Crystal & Space group & Case & measured & Method & Remark & Result \\
\hline
Cu7Sn3 & C2/m & - & - & HSE06 & doubtful: it includes the strain energy of another functional's geometry & formation energy 0.05 eV/atom \\
U2N2Se & P-3m1 & - & - & MACE-MPA-0 (machine-learned potential) & - & volume 17.5 Å³/atom \\
MgNi2 & Pnma & on the lattice of MgPd2 & - & PBEsol+DMFT & - & largest lasting moment of a d shell in the paramagnet 0.314 μB; largest instantaneous moment of a d shell 0.982 μB; mass enhancement of the quasiparticles 2.351 \\
POCl3 & Pmn21 & external pressure of 1.5 GPa & - & rev-vdW-DF2 & - & volume 24.1 Å³/atom \\
wadsleyite (Mg2SiO4) & Imma & external pressure of 5 GPa & Mg2SiO4 (forsterite, Pnma) at ambient pressure: band gap 7.8 eV & HSE06 & - & calculated band gap 6.83 eV \\
CoPt3GeSi3 & Pm & under biaxial strain of -1.6% in the (010) plane & - & r2SCAN & - & density of states within about 0.2 eV of the Fermi level 0.259 states/eV per atom; energy relative to the unstrained cell 6.396 meV/atom; mean in-plane stress, positive in tension -4.439 GPa \\
VAu2 & Cmcm & -1% biaxial strain in the (001) plane & - & PBEsol & - & longest distance from V to its first shell of neighbours 2.806 Å; strain normal to the (001) plane 0.479 % \\
ordered Ge0.5Sn0.5O2 & C2 & - & - & HSE06@PBE & - & calculated smallest direct gap 4.355 eV \\
Cd5SSeTe3 & R3m & R3m order with 21% unlike pairs & - & vdW-DF & doubtful: it includes the strain energy of another functional's geometry & formation energy -0.50 eV/atom \\
SbSeBr & P63mc & - & SbSeBr (Pnma): density 5.57 g/cm³ (298 K, X-ray) & HSE06+D3 & - & density 5.129 g/cm³; mean distance to the nearest neighbour 2.838 Å; lattice constant a 4.011 Å; lattice constant c 13.04 Å; mean distance from the Br site to its 3 nearest neighbours 2.988 Å \\
Zr2Pt2GaBi & I-42d & - & - & r2SCAN+D3(BJ)-ATM & - & lowest optical phonon at the zone centre (negative if imaginary) 83.25 cm⁻¹ \\
Co4AgPd & P4/mmm & - & - & r2SCAN & - & magnetic moment 1.29 μB/atom \\
Ba4Mg3Cu & P4/mmm & - & - & r2SCAN & - & bulk modulus 18 GPa \\
Au5Sn4Bi & P3m1 & - & - & HSE06 & - & volume 24.4 Å³/atom \\
MgZrRhIn & F-43m & - & - & optB86b-vdW & - & bulk modulus 122 GPa \\
ordered Mg0.25Zn0.75O & Pm & +1.5% [001] uniaxial strain, lateral dimensions fixed & - & PBEsol & doubtful & static dielectric constant 9.0 \\